DFT results

DFT (r2SCAN) predicts that an In atom (neighbours O at 2.05, 2.10, 2.26 and 2.40 Å; H at 1.76 Å; nearest metal Zn at 3.13 Å; 1.76 Å from the defect) at interstitial H (charge -1; as H on metal; nearest metals In at 1.8 Å, Ga at 2.7 Å, Zn at 2.8 Å, Ga at 3.1 Å and In at 3.3 Å) in amorphous InGaZnO4 with a low mass density of 4.75 g cm⁻³ (remark: not checked against measurements; a learned potential made the glass; usually not the lowest form at this charge; without the cell's charged background, about 0.2 eV higher per unit of positive charge; with the core hole its sign may differ) has an initial-state In 1s binding-energy shift (relative to its element's mean in the defect-free film) of 0.32 eV and an initial-state In 1s binding-energy shift (relative to the same atom without the defect) of -0.39 eV.